DFT results

According to r2SCAN, LaAuCdAs₂ (lanthanum gold cadmium arsenide) [P3m1, no. 156] has a bulk modulus of 50 GPa. At the PBEsol level, In₂GaAl₂Sb₅ (indium gallium aluminum antimonide) [I4̄m2, no. 119] shows a bulk modulus of 49 GPa. In the lab, CaO (Pm-3m) shows a bulk modulus of 130 GPa (B2, 298 K, high-pressure phase, extrapolated to zero pressure, X-ray compression). According to AFQMC, CaO [Pm-3m] has a bulk modulus of 120 GPa. At the PBEsol level, V₂MoCrN₄ (vanadium molybdenum chromium nitride) [P6̄m2, no. 187] shows a bulk modulus of 364 GPa.